Calculated properties

crystal, symmetry, system, method, remark, result
the midpoint of the slip by 1/6[11-2] on (111) in a random fcc Al0.917Li0.083 alloy, -, without segregation, RPBE on r2SCAN geometries, not checked against measurements, GSFE 146 mJ/m²
B19 MoRh, Pmma, "r2SCAN structure, axes b < a < c", r2SCAN + spin-orbit coupling + Boltzmann transport with a constant relaxation time, the same calculation in r2SCAN missed its lab check on Hall coefficients for a constant mean free path; the lattice has imaginary phonons at 295 K in one or more functionals, "ordinary low-field Hall coefficient RH for B ∥ a at 295 K (negative for electrons) 1.80 ×10⁻¹⁰ m³/C; normal Hall coefficient at 295 K (low field along b, negative for n-type conduction) 2.65 ×10⁻¹⁰ m³/C; ordinary Hall resistivity per unit field ρH/B at 295 K for weak B along c (negative for electron-like conduction) 0.932 ×10⁻¹⁰ m³/C; low-field ordinary Hall constant at 295 K, averaged over field directions (positive if hole-like) 1.79 ×10⁻¹⁰ m³/C"
reaction Ru(PhEt)(chd)* → Ru(chd)* + PhEt* on Ru(0001) precovered with 5.0 O per nm², -, "1.59 nm² cell, PhEt: ethylbenzene, chd: 1,3-cyclohexadiene", harmonic transition-state theory on RPBE//rev-vdW-DF2, "DFT didn't follow the whole path; the saddle is mainly another motion than the bond's breaking; may be too fast, as any rise to the separated fragments isn't counted; the reactant is unbound in this method, so this means little", "log10(k1/s⁻¹), forward step, T = 200 °C -1.2; log10(k1/s⁻¹), forward step, T = 300 °C 1.2; log10(k1/s⁻¹), forward step, T = 400 °C 3.0"
gas-phase ion-pair formation e⁻ + Al(MeCp)Me → Al(MeCp)⁺ + CH3⁻ + e⁻, -, -, B2GP-PLYP-D3(BJ)//ωB97X-D3(BJ), not checked against measurements, thermodynamic threshold (T = 0 K) 8.48 eV